First-principles data

At the DFT-PBE level, RbCuTaN2 [P-4m2] shows a density of states within about 0.2 eV of the Fermi level of 0.609 states/eV per atom.
According to SCAN, W3Mo5 [P2/m] (remark: doubtful) has a density of states within about 0.2 eV of the Fermi level of 0.459 states/eV per atom.
At the BLYP level, CrHI [P63/mmc] (lattice fixed to that of VHI) shows a density of states within about 0.2 eV of the Fermi level of 0.267 states/eV per atom, a spin polarisation near the Fermi level of 100 % and a largest spin moment on one atom of 3.711 μB.
At the DFT-r2SCAN level, NbWCN [P3m1] shows a density of states within about 0.2 eV of the Fermi level of 0.113 states/eV per atom.
At the DFT-PBE level, ZrTi3Si3Ge [Pm] shows a density of states within about 0.2 eV of the Fermi level of 0.380 states/eV per atom.
At the r2SCAN+rVV10 level, GeSSe [P3m1] shows a density of states within about 0.2 eV of the Fermi level of 0.160 states/eV per atom.
According to DFT-PBE, LiCoO2 [P4/mmm] (remark: doubtful) has a density of states within about 0.2 eV of the Fermi level of 0.656 states/eV per atom.
At the DFT-PBEsol level, HfRuVN3 [I4mm] shows a density of states within about 0.2 eV of the Fermi level of 0.750 states/eV per atom, a spin polarisation near the Fermi level of 35.67 % and a largest spin moment on one atom of 0.554 μB.